Calculated properties

rev-vdW-DF2 gives RuH* → Ru* + H* on Ru(0001) (remark: this method missed its lab check) an activation barrier relative to the adsorbed reactant of 0.14 eV. r²SCAN+rVV10 predicts that a C atom (in C12H31AlN3; bonded to 2 H, N and C; C-N 1.51 Å, C-C 1.51 Å; one of 2 alike) of reacted Al(NEt2)3 (turned into C12H31AlN3 (with H from the slab, on O)) on α-cristobalite SiO2(101) with 4.9 single silanols per nm² (coverage 0.61 per nm²) (remark: other products may be lower) has a d_C-H of 1.09 angstrom and a vertical offset Δz from the highest non-H atom of the pre-adsorption surface of 1.4 angstrom.